We ran DFT-PBEsol on a nitrogen substitutional on oxygen (N_O) (next to 3 Sn) in Sn₃Mn₂O₈ in C2/m (1 in 16) and found that its energy of substitution is 3.29 eV.
When a molybdenum substitutional on cadmium (Mo_Cd) in CdCN₂ in R3̄m (1 in 8) is calculated with DFT-PBEsol, the energy of substitution is 1.64 eV.
When a zinc substitutional on copper (Zn_Cu) in GaCuZrGe in P4/nmm (1 in 8) is calculated with hybrid DFT (HSE06), the energy of substitution is -0.02 eV.
We ran GAM on a rhodium substitutional on titanium (Rh_Ti) in monoclinic TiBa₂O₄ (1 in 4) (remark: doubtful: it includes the strain energy of another functional's geometry) and found that its energy of substitution is 8.51 eV.
When H substituting for O in geikielite (MgTiO3) in R-3 (1 in 24) is calculated with hybrid DFT (HSE06), the energy of substitution is 4.91 eV.
We ran DFT (r2SCAN) on a potassium substitutional on hafnium (K_Hf) (15-fold site) in Hf₅Si₃ in P6₃/mcm (1 in 20) and found that its energy of substitution is 4.41 eV.
When a gold substitutional on copper (Au_Cu) in CuBi₂O₄ in I4/mmm (1 in 5) is calculated with PET-MAD-S 1.6 (machine-learned potential), the energy of substitution is 0.86 eV.
We ran r²SCAN+D3(BJ)-ATM on a tin substitutional on arsenic (Sn_As) (site 1 of 2) in Ga₅InP₃As₃ in Pmm2 (1 in 6) and found that its energy of substitution is 1.86 eV.